- bare α-Al2O3(0001), Al atom (in CH3Al; bonded to C, and to 3 O of the surface) of reacted AlHMe2 (split into CH3Al (on O), H (on Al) and CH3 (on Al)), coverage 0.73 per nm²: HSE06 ΔSCF on r2SCAN+rVV10 geometries (remark: its lab check passed, but had no case like this; other products may be lower) binding energy offset of the aluminum 2p3/2 photoemission peak from the substrate's own peak 0.24 eV
- bare, unpassivated (110) NiAl, Al atom (bonded to 2 C, and to 2 Ni of the surface) of intact adsorbed AlHMe2, surface coverage 1.08 nm⁻²: r2SCAN ΔSCF on r2SCAN+rVV10 geometries (remark: its lab check passed, but had no case like this; partly dissociated, with a bond stretched by over 18%) binding energy offset of the aluminum 2p3/2 photoemission peak from the substrate's own peak -0.17 eV, initial-state component of the Al 2p3/2 binding energy shift with respect to the substrate line -0.55 eV, final-state contribution to the Al 2p3/2 core-level shift relative to the substrate peak 0.38 eV
- bare, unpassivated (110) RuAl, surface Al atom (bonded to 6 Ru and 3 Al, and to F of the adsorbate; level with the adsorbate-free surface's top heavy atom) beside reacted ClF3 (split into Cl (on Al and Ru), F (on Al and Ru) and 2 × F (on Al)), surface coverage 1.00 nm⁻²: PBEsol ΔSCF on r2SCAN+rVV10 geometries (remark: its lab check passed, but had no case like this; other products may be lower) binding energy offset of the aluminum 2p3/2 photoemission peak from the substrate's own peak 0.64 eV
- bare, unpassivated (10-10) AlN, surface Al atom (bonded to 3 N, and to C of the adsorbate; level with the adsorbate-free surface's top heavy atom) beside intact adsorbed AlMe2Cl, surface coverage 1.08 nm⁻²: HSE06 ΔSCF on r2SCAN+rVV10 geometries (remark: its lab check passed, but had no case like this; at best metastable, as a reacted form is lower) binding energy offset of the aluminum 2p3/2 photoemission peak from the substrate's own peak 0.80 eV